Calculations on a neutral selenium vacancy defect (site 2 of 4) in Cd7HgS4Se4 in P1 (32 atoms per supercell, pure elements as reference) with r2SCAN yield a formation energy of 3.01 eV.
Calculations on a neutral native magnesium interstitial in MgHg4Te5 in Cm (30 atoms per supercell, pure elements as reference) with HSE06 (remark: doubtful: it includes the strain energy of another functional's geometry) yield a formation energy of 0.99 eV.
With HSE06, we obtain for a neutral magnesium vacancy defect (8-fold site) in Mg3La4Zn in P4/mmm (32 atoms per supercell, pure elements as reference) (remark: doubtful: it includes the strain energy of another functional's geometry) a formation energy of 1.45 eV.
Calculations on a neutral silver vacancy defect in Ag2Zn7 in P-31m (in the zinc-rich limit, using a cell of 27 atoms) with PBEsol yield a formation energy of 0.64 eV.
Calculations on a neutral Te interstitial in SnGe5Te6 in Cm (36-atom cell, from the pure elements) with PET-OMAD-S (machine-learned potential) yield a formation energy of 2.05 eV.
With PET-OMat-S (machine-learned potential), we obtain for a neutral titanium antisite on the zinc site (next to 4 Ni and 8 Zn) in Ti2NiZn5 in I4/mmm (32 atoms per supercell, pure elements as reference) a formation energy of -0.05 eV.
With GAM, we obtain for a neutral yttrium vacancy defect in YRh2Zn3 in P6/mmm (36 atoms per supercell, pure elements as reference) (remark: doubtful: it includes the strain energy of another functional's geometry) a formation energy of 3.37 eV.
With r2SCAN, we obtain for a neutral gallium vacancy defect (8-fold site) in Sc5PdGa4 in P4/mmm (40 atoms per supercell, pure elements as reference) a formation energy of 1.23 eV.
With HSE06, we obtain for a neutral selenium antisite on the sulfur site (site 1 of 5) in Mo3S5Se in P3m1 (36 atoms per supercell, pure elements as reference) (remark: doubtful: it includes the strain energy of another functional's geometry) a formation energy of 0.26 eV.
With HSE06, we obtain for a neutral gallium vacancy defect in V5Ga2Si in Fmmm (32 atoms per supercell, pure elements as reference) (remark: doubtful: it includes the strain energy of another functional's geometry) a formation energy of 2.02 eV.
With LDA, we obtain for a neutral silicon vacancy defect (site 5 of 5) in GeSi3 in P-4m2 (in the silicon-rich limit, using a cell of 48 atoms) (remark: doubtful: it includes the strain energy of another functional's geometry) a formation energy of 2.72 eV.
Calculations on a neutral scandium antisite on the lanthanum site in LaScNi4 in F-43m (24 atoms per supercell, pure elements as reference) with mBEEF (remark: doubtful: it includes the strain energy of another functional's geometry) yield a formation energy of -0.77 eV.